Simulation summary

Ca4Bi2Se (Cc) by HSE -> calculated band gap 1.19 eV